Measurements on unstrained MnSi (P213) find a saturation moment per atom of 0.2 μB (magnetization measurement). B20 manganese monosilicide (uniaxial [001] strain of +1%) was studied in DFT-r2SCAN, where its magnetic moment per atom equals 1.0 μB per atom.

CaMgCu4O6 (Pmm2) was studied in DFT-r2SCAN (remark: doubtful: it includes the strain energy of another functional's geometry), where its formation energy from the elements equals -1.5 eV per atom.

In4Ga2P5As (P3m1) (+3% uniaxial strain along [1-100]) was studied in DFT-PBEsol, where its calculated energy band gap equals 0.0 eV.

Within DFT (LDA), ScBaB<sub>2</sub>O<sub>6</sub> (R-3) is found to have a DOS near E<sub>F</sub> (about ±0.2 eV) of 0.493 states/eV per atom.